First-principles data

At the rSCAN level, SrAgSi3 (Fmm2) shows a N(E) within ~0.4 eV of EF of 0.237 states/eV per atom.
According to r²SCAN, δ-WN (P-6m2) has a N(E) within ~0.4 eV of EF of 0.511 states/eV per atom, a polycrystalline shear modulus in the Voigt-Reuss-Hill approximation of 177.9 GPa, a modulus of elasticity (Hill average) of 464.9 GPa, an elastic stiffness coefficient c11 of 681.7 GPa, an elastic stiffness coefficient c12 of 201.3 GPa and an elastic stiffness coefficient c13 of 281.3 GPa. Measurements on WN (phase not stated) find a Young's modulus of 390 GPa (single crystal).